Au$_4$AgSn (Cmmm) | r2SCAN meta-GGA | density 15.12 g/cm³ | mean distance to the nearest neighbour 2.899 Å | lattice constant a 5.046 Å | lattice constant b 8.835 Å | lattice constant c 4.999 Å | mean distance from the Sn site to its 14 nearest neighbours 3.100 Å
RuNi$_3$Pt$_2$ (P3m1) | GGA-PBEsol | density 14.52 g/cm³ | mean distance to the nearest neighbour 2.510 Å | lattice constant a 2.647 Å | lattice constant c 12.58 Å | mean distance from the Pt site to its 12 nearest neighbours 2.707 Å
ZnMgSe$_2$ (P1) | HSE06 hybrid DFT | density 4.162 g/cm³ | mean distance to the nearest neighbour 2.494 Å | lattice constant a 7.879 Å | lattice constant b 7.888 Å | lattice constant c 8.240 Å
Ni$_2$PdAl (P4/mmm) | GGA-PBEsol | density 8.624 g/cm³ | mean distance to the nearest neighbour 2.557 Å | lattice constant a 3.616 Å | lattice constant c 3.694 Å | mean distance from the Ni site to its 12 nearest neighbours 2.575 Å
Zr$_3$W (Immm) | r2SCAN meta-GGA | density 8.983 g/cm³ | mean distance to the nearest neighbour 2.837 Å | lattice constant a 3.433 Å | lattice constant b 4.929 Å | lattice constant c 9.996 Å | mean distance from the Zr site to its 14 nearest neighbours 3.236 Å
Sc$_4$Ag$_4$Te$_7$Se (R3m) | GGA-PBEsol | density 6.475 g/cm³ | mean distance to the nearest neighbour 2.832 Å | lattice constant a 8.125 Å | lattice constant c 21.31 Å | mean distance from the Ag site to its 6 nearest neighbours 3.011 Å
Ca$_4$Cu$_8$PbGeAs$_6$ (I-42m) | r2SCAN meta-GGA | density 6.399 g/cm³ | mean distance to the nearest neighbour 2.581 Å | lattice constant a 5.895 Å | lattice constant c 20.88 Å | mean distance from the Pb site to its 4 nearest neighbours 2.691 Å
TaCoCu$_2$Al$_4$ (P4/mmm) | GGA-PBEsol | density 7.273 g/cm³ | mean distance to the nearest neighbour 2.593 Å | lattice constant a 4.026 Å | lattice constant c 6.688 Å | mean distance from the Cu site to its 12 nearest neighbours 2.661 Å
Sn$_3$S (P6$_3$22) | GGA-PBEsol | density 6.070 g/cm³ | mean distance to the nearest neighbour 2.843 Å | lattice constant a 7.087 Å | lattice constant c 4.883 Å | mean distance from the Sn site to its 2 nearest neighbours 2.843 Å
Cu4Sn2SeSTe4 (Cm) | r2SCAN meta-GGA | density 5.868 g/cm³ | mean distance to the nearest neighbour 2.455 Å | lattice constant a 7.217 Å | lattice constant b 12.66 Å | lattice constant c 7.215 Å | β of the conventional cell 107.2 °
Ba2I3Br (P-3m1) | HSE06 hybrid DFT | density 4.994 g/cm³ | mean distance to the nearest neighbour 3.587 Å | lattice constant a 5.904 Å | lattice constant c 8.099 Å | mean distance from the I site to its first shell of neighbours 3.830 Å
HfTaFe$_4$ (P-3m1) | r2SCAN meta-GGA | density 11.51 g/cm³ | mean distance to the nearest neighbour 2.575 Å | lattice constant a 4.915 Å | lattice constant c 8.036 Å | mean distance from the Ta site to its 16 nearest neighbours 2.898 Å
MoTe2F (R-3m) | GGA-PBEsol | density 6.914 g/cm³ | mean distance to the nearest neighbour 2.443 Å | lattice constant a 3.509 Å | lattice constant c 25.01 Å | mean distance from the Mo site to its 6 nearest neighbours 2.723 Å
Sr$_3$Ag$_2$Zn$_2$As$_4$ (P-3m1) | r2SCAN meta-GGA | density 5.707 g/cm³ | mean distance to the nearest neighbour 2.739 Å | lattice constant a 4.426 Å | lattice constant c 15.59 Å | mean distance from the As site to its first shell of neighbours 2.593 Å
As$_2$S$_2$Se (R-3m) | r2SCAN+D3(BJ) | density 4.612 g/cm³ | mean distance to the nearest neighbour 2.550 Å | lattice constant a 3.656 Å | lattice constant c 27.33 Å | mean distance from the As site to its 3 nearest neighbours 2.496 Å
Dy$_3$Ag$_3$Si$_2$Ge (P-62m) | GGA-PBEsol | density 8.818 g/cm³ | mean distance to the nearest neighbour 2.756 Å | lattice constant a 6.970 Å | lattice constant c 4.207 Å | mean distance from the Dy site to its 15 nearest neighbours 3.245 Å
Cd$_2$Pb$_3$S$_3$Se$_2$ (R-3m) | r2SCAN meta-GGA | density 7.289 g/cm³ | mean distance to the nearest neighbour 2.875 Å | lattice constant a 4.138 Å | lattice constant c 50.72 Å | mean distance from the Cd site to its 6 nearest neighbours 2.824 Å
TaVCo$_6$ (Pmm2) | r2SCAN meta-GGA (remark: doubtful) | density 10.41 g/cm³ | mean distance to the nearest neighbour 2.421 Å | lattice constant a 4.139 Å | lattice constant b 4.966 Å | lattice constant c 4.541 Å | mean distance from the V site to its 12 nearest neighbours 2.550 Å
Li$_7$Cu (C2/m) | r2SCAN meta-GGA | density 1.277 g/cm³ | mean distance to the nearest neighbour 2.750 Å | lattice constant b 2.974 Å | lattice constant c 10.05 Å | β of the conventional cell 104.5 ° | shortest distance from Cu to another atom 2.586 Å
LaAlGeN$_2$O$_2$ (P3m1) | GGA-PBEsol | density 4.913 g/cm³ | mean distance to the nearest neighbour 1.893 Å | lattice constant a 3.629 Å | lattice constant c 8.844 Å | mean distance from the Al site to its 7 nearest neighbours 2.204 Å
SnS (P4/nmm), Cmce symmetry prior to optimization | rev-vdW-DF2 | density 4.938 g/cm³ | mean distance to the nearest neighbour 2.749 Å | lattice constant a 4.905 Å | lattice constant c 4.215 Å | shortest distance from Sn to another atom 2.749 Å; vs expt.: SnS (orthorhombic, Pnma): density 5.22 g/cm³ (298 K)
AuAlSiSe$_4$ (I-4) | HSE06 hybrid DFT | density 5.542 g/cm³ | mean distance to the nearest neighbour 2.356 Å | lattice constant a 5.699 Å | lattice constant c 10.48 Å | mean distance from the Au site to its 4 nearest neighbours 2.618 Å
Cr3AlN2 (P63/mmc) | r2SCAN meta-GGA | density 5.408 g/cm³ | mean distance to the nearest neighbour 2.127 Å | lattice constant a 2.899 Å | lattice constant c 17.80 Å | mean distance from the Cr site to its first shell of neighbours 2.042 Å
PbSn$_5$S$_6$ (C2/m) | r2SCAN meta-GGA | density 5.522 g/cm³ | mean distance to the nearest neighbour 2.864 Å | lattice constant a 7.162 Å | lattice constant b 12.37 Å | lattice constant c 7.147 Å | β of the conventional cell 109.4 °